Formula, Theory, Remark, Segregation energy from the same defect in bulk MoSi2 (negative if bound) [eV]
diffusion of the interstitial N along the (114)[1-10] symmetric tilt grain boundary in C11b MoSi2, r²SCAN, not checked against measurements, -2.58